Simulation summary

Q: What does HSE give for ordered Ge1.5Sn0.5SiN4 [Pm, no. 6] (remark: doubtful: it includes the strain energy of another functional's geometry)?
A: The energy of mixing from Ge3Si3N8 and Ge3Sn3N8 in the P-6 structure is 59.35 meV/atom.

Q: What does DFT-LDA give for a sheet of CrSBr [Pmmn] (1 layer)?
A: The cleavage energy is 0.20 J/m².

Q: What does GGA-PBE give for a neutral Mg vacancy in MgAl2O4 spinel [Fd-3m] (28-atom cell)?
A: The mean outward shift of the defect site's first shell of neighbours is 0.111 Å and the largest shift of a host atom is 0.120 Å.

Q: What does PBE+D3(BJ) give for a Cd-for-In substitution (next to 1 In and 3 S) in ordered In0.75Ga0.25Se0.75S0.25 [P3m1, no. 156] (8.33% Cd) (remark: doubtful)?
A: The net spin moment of the cell is 0.214 μB and the largest spin moment on one atom is 0.011 μB.

Task: estimate the GGA-PBEsol result for a (001)-cut slab of MnS (manganese(II) sulfide) (about 12 Å thick) (remark: not the ground state).
Answer: work function 4.04 eV

Task: estimate the GGA-PBE result for a Sn-for-As substitution in ordered AlP0.5As0.5 [P3m1, no. 156] (1 in 9) (remark: doubtful).
Answer: substitution energy 2.48 eV

Task: estimate the DFT-LDA result for an In-for-Ge substitution (site 1 of 2) in GeSi2N4 [Pm, no. 6] (1 in 4) (remark: doubtful: it includes the strain energy of another functional's geometry).
Answer: substitution energy 3.19 eV

Task: estimate the PBE+D3 result for a (100) slab of InCuAg2 [I-4m2, no. 119] (8.1 Å film).
Answer: work function 4.26 eV